L10 AuCu by optB88-vdW → density of states N(E) averaged over approximately E$_{F}$ ± 0.2 eV 0.309 states/eV per atom, mean Fermi speed 11.08 10⁵ m/s
Ca2WTiO6 (C2/m) by PBEsol → Debye characteristic temperature from elastic data 546.7 K
CoPtCu$_{5}$ (R3m), +1.2% biaxial strain in the (0001) plane by r2SCAN → total magnetic moment per atom 0.26 μB per atom
Na$_{2}$Li$_{2}$RhO$_{4}$ (C2/m) by optB88-vdW (remark: doubtful: it includes the strain energy of another functional's geometry) → enthalpy of formation -1.70 eV/atom
Sn$_{2}$GeTeSe$_{3}$ (P1), P1 order with 42% unlike pairs by r2SCAN → enthalpy of formation -0.25 eV/atom
TiVNbN$_{3}$ (P3m1) by LDA → enthalpy of formation -1.67 eV/atom
Ga5P2AsSb2 (I-4m2), -1% biaxial strain in the (001) plane by r2SCAN → m$_{e}$* 0.07 m0
Nb7Ni (R-3m), on the lattice of Nb7Pt by optPBE-vdW → density of states N(E) averaged over approximately E$_{F}$ ± 0.4 eV 1.043 states/eV per atom